At the r2SCAN+rVV10//rev-vdW-DF2 level, the reaction cyclo[CCHCHCHCHCH]* → cyclo[CCCHCHCHCH]* + H* on Mo/N-terminated β-Mo2N(001) (remark: not checked against measurements) shows an energy change of the surface reaction, each species adsorbed on its own of -0.04 eV. At the r2SCAN+rVV10//rev-vdW-DF2 level, *TiH(NH₂)Cl → *Ti(NH₂)Cl + *H on the N/Ti-terminated TiN(100) facet (remark: this method puts whole depositions too far uphill) shows an energy change of the surface reaction, each species adsorbed on its own of 0.79 eV. At the r2SCAN+rVV10//rev-vdW-DF2 level, the reaction SiClI2* → SiClI* + I* on Si-terminated CoSi2(111) (remark: not checked against measurements) shows an energy change of the surface reaction, each species adsorbed on its own of -0.59 eV. At the optB88-vdW//rev-vdW-DF2 level, the reaction H2* → 2 H* on Ir(111) precovered with 9.7 O per nm² (1.03 nm² cell) (remark: not checked against measurements; the layer rearranges into a higher form than its reference, and a lower one may exist; the search may have missed a lower arrangement of the layer) shows an energy change of the surface reaction, each species adsorbed on its own of 0.12 eV. According to r2SCAN+rVV10//rev-vdW-DF2, the dissociation of adsorbed SiH into adsorbed H and Si on Ru(0001) (remark: not checked against measurements) has an energy change of the surface reaction, each species adsorbed on its own of -0.25 eV. According to RPBE//rev-vdW-DF2, the reaction cod* → cyclo[CH2CH2CHCHCH2CHCHCH]* + H* on Rh(111) (cod: 1,5-cyclooctadiene) (remark: not checked against measurements) has an energy change of the surface reaction, each species adsorbed on its own of -0.46 eV. According to RPBE//r2SCAN+rVV10, the reaction InCp → C5H4In* + H* (by C-H scission; InCp = (cyclopentadienyl)indium) on bare Mo(110) (1.12 nm² cell) (remark: not checked against measurements) has an adsorbed-product state energy with respect to the isolated reactants of -1.45 eV. According to optB88-vdW//rev-vdW-DF2, CHC(C)O* dissociation into CCO* and CH* on Cu(111) (remark: not checked against measurements) has an energy change of the surface reaction, each species adsorbed on its own of -0.84 eV. According to rev-vdW-DF2, the reaction Ta(Cp)* → Ta(cyclo[CCHCHCHCH])* + H* on Al-terminated Al3Ta(110) (remark: this method puts whole depositions too far uphill) has an energy change of the surface reaction, each species adsorbed on its own of 0.81 eV. According to HSE06-D3(BJ)//r2SCAN+rVV10, the reaction O-H* + Ru(EtCp)2 → O-Ru(EtCp)* + EtCpH (Ru(EtCp)2 = bis(ethylcyclopentadienyl)ruthenium) on methylated amorphous SiO2 (a model of SiOCH), with 2.8 Si-CH3 and 1.4 OH per nm² (1.45 nm² cell) (remark: not checked against measurements; one patch of a glass that a learned potential made; the slab may have a lower form) has an adsorbed-product state energy with respect to the isolated reactants of 0.39 eV, a ΔE, separated reactants → separated products of 1.96 eV and a desorption energy of the gaseous by-product of 1.57 eV. At the optB88-vdW//rev-vdW-DF2 level, the reaction Si2* → 2 Si* on Al-terminated γ-TiAl(110) (remark: not checked against measurements) shows an energy change of the surface reaction, each species adsorbed on its own of 0.50 eV. According to r2SCAN+rVV10, the ligand transfer F* + AlCl3 → Cl* + AlFCl2, which hands Cl to a top Zn atom (originally bonded to 4 F and 1 O) on surface-fluorinated wurtzite ZnO(101̄0), θ(F) = 11.9 nm⁻² (surface unit cell of 1.34 nm²) (remark: not checked against measurements; other bonds change too; the surface is metastable, as it has a lower form) has an E_rxn, isolated reactants to isolated products of -0.77 eV, a reaction energy with products still adsorbed, relative to the separated reactants of -3.54 eV and a product desorption energy of 2.77 eV. At the r2SCAN+rVV10 level, the reaction Ge (second layer) + Si (top layer) → Ge (top layer) + Si (second layer) (direct exchange between the top two layers; the two bonded atoms swap places directly, with no adatom or vacancy to help) on bare Si(001)-(2×1) surface, biaxial strain −1.5% (surface cell area 2.29 nm²) (remark: not checked against measurements; a bare dimer is flat rather than buckled in some state) shows a reaction energy ΔE of -0.20 eV and a reaction energy to the product at the most stable site found of -0.35 eV. At the RPBE//rev-vdW-DF2 level, the reaction Ru(Me-amd)* → Ru* + Me-amd* on Al-terminated RuAl(100) (Me-amd: N,N'-dimethylacetamidinate) (remark: this method puts whole depositions too far uphill) shows an energy change of the surface reaction, each species adsorbed on its own of -1.17 eV. At the RPBE//rev-vdW-DF2 level, the loss of one N atom from adsorbed NHN to the Ni(111) surface, leaving NH* and N* (remark: not checked against measurements) shows an energy change of the surface reaction, each species adsorbed on its own of -1.13 eV. According to optB88-vdW//rev-vdW-DF2, the loss of one O atom from adsorbed WOBr₂ to the W(110) surface, leaving WBr₂* and O* (remark: this method puts whole depositions too far uphill) has an energy change of the surface reaction, each species adsorbed on its own of -0.91 eV. At the optB88-vdW//rev-vdW-DF2 level, the SiCH₂CHCH₂* → CH₂CHCH₂* + Si* step on the Ni-terminated δ-Ni₂Si(100) slab (axes b < a < c) (remark: not checked against measurements; the surface itself rearranges) shows an energy change of the surface reaction, each species adsorbed on its own of 0.11 eV. At the r2SCAN+rVV10 level, the reaction Si-N + HBr → Si-Br + H-N of one molecule with one Si-N bond in Si₂N₂O (amorphous) (one reaction site chosen for its low-lying saddle point, scissile bond 1.72 Å, target Si with a first shell of 1 O and 3 N, leaving N shared by 3 Si at 87° and 122° to the scissile bond) (remark: this method missed its lab check on reaction energies; a learned potential made the glass; the attacked bond doesn't fully break) shows a product-state energy with the free molecule plus empty glass as the zero of energy (negative = more stable) of 0.37 eV. At the rev-vdW-DF2 level, *OSiO → *SiO + *O on the Al/Rh-terminated RhAl(110) facet (remark: not checked against measurements) shows an energy change of the surface reaction, each species adsorbed on its own of 0.43 eV. According to rev-vdW-DF2, the reaction Al(C2H5)2(acac)* → Al(C2H5)(acac)* + C2H5* on Al-terminated θ-CuAl2(001) (acac: acetylacetonate) (remark: this method puts whole depositions too far uphill) has an energy change of the surface reaction, each species adsorbed on its own of -0.24 eV. At the optB88-vdW//rev-vdW-DF2 level, the reaction Ni(cyclo[C(CHCH3)CHCHCHCH])* → Ni* + cyclo[C(CHCH3)CHCHCHCH]* on Ni/Si-terminated NiSi(111) (remark: this method puts whole depositions too far uphill) shows an energy change of the surface reaction, each species adsorbed on its own of 0.46 eV. At the r2SCAN+rVV10//rev-vdW-DF2 level, SiH₂CH₃* → SiHCH₃* + H* on the Si-terminated NiSi₂(111) surface (remark: not checked against measurements) shows an energy change of the surface reaction, each species adsorbed on its own of -0.02 eV. According to optB88-vdW//rev-vdW-DF2, NbBr* + H* → Nb* + HBr* on an Si-terminated NbSi₂(101̄2) slab (remark: this method puts whole depositions too far uphill; the surface itself rearranges) has an energy change of the surface reaction, each species adsorbed on its own of 2.50 eV. At the r2SCAN+rVV10//rev-vdW-DF2 level, the reaction Si₃H₈* + F* → SiH₃SiH₂SiH₂* + HF* on Si-terminated TaSi₂(101̄2) (remark: not checked against measurements) shows an energy change of the surface reaction, each species adsorbed on its own of 0.33 eV.